DFT results

Crystal & Symmetry & Functional & Volume [A^3/atom] \\
\hline
Ga$_7$Al$_8$PbSb$_{16}$ & P1 & HSEsol & 29.1 \\